{"compound": "C2GaLiO6", "space_group": "R-3", "method": "r2SCAN", "bulk modulus B_0 [GPa]": 87}